DFT results

r2SCAN+rVV10 predicts that SiH2(NEt2)2 adsorbed on bare monoclinic HfO2(-111) (coverage 0.57 per nm², intact) has a shortest N-Hf bond length between adsorbate and surface of 2.46 Å, a shortest H-Hf bond length between adsorbate and surface of 2.08 Å, a shortest Si-O bond length between adsorbate and surface of 1.72 Å, a largest-magnitude change in Si-N bond length on adsorption (signed) of 0.124 Å, a largest-magnitude change in Si-H bond length on adsorption (signed) of 0.107 Å and a largest-magnitude change in C-N bond length on adsorption (signed) of 0.046 Å.